Computed values

barium cobalt bromide (BaCoBr4) in No. 141 | r²SCAN+U+rVV10 | net spin moment: 0.00 μ_B/atom
silver ruthenium fluoride (Ag2RuF6) in No. 136 | r2SCAN | net spin moment: 0.22 μ_B/atom
silver palladium fluoride (AgPdF4) in No. 140 | r2SCAN | net spin moment: 0.17 μ_B/atom
zinc cobalt aluminum oxide (ZnCoAl4O8) in No. 216 | r²SCAN+U | net spin moment: 0.00 μ_B/atom
ordered Ti2Te2.5S0.5 in No. 12 | r2SCAN | net spin moment: 0.00 μ_B/atom
TiZnAl intermetallic in No. 74 | r2SCAN | net spin moment: 0.00 μ_B/atom
nickel rhodium sulfide (Ni8RhS8) in No. 225 | r2SCAN | net spin moment: 0.22 μ_B/atom
rubidium uranium niobium oxide (Rb2UNbO6) in No. 225 | r²SCAN+U | net spin moment: 0.00 μ_B/atom